Computed values

formula & case & theory & remark & result \\
\hline
C DB backed by three Si atoms near the interface of SiO$_{2}$ with the polar faces of 4H-SiC, interface model 2 & 0.8 Å into the 4H-SiC from interface 2, the C face, (000-1), of 4H-SiC against SiO2, total charge 0, reaction: C• + H2 → C-H + H & HSE06 & one path at one site in one model; the start is hardly a minimum; this method missed its lab check & formation energy of the initial state from the neutral dangling bond and gas-phase H$_{2}$ 0.96 eV \\
threefold-coordinated Ge atom with one dangling bond and three Ge neighbours, near the interface between GeO$_{2}$ and Ge(110) & 0.9 Å into the Ge from interface 1, total charge 0, reaction: Ge• + H2 → Ge-H + H & HSE06 & one path at one site in one model; the released atom ends up bonded, not free; may include a change elsewhere in the stack; not checked against measurements & formation energy of the initial state from the neutral dangling bond and gas-phase H$_{2}$ 0.10 eV; TS energy referenced to the separated reactants, neutral dangling bond and gas-phase H$_{2}$ 1.04 eV; final-state energy relative to the isolated neutral dangling bond and gas-phase H$_{2}$ 0.24 eV \\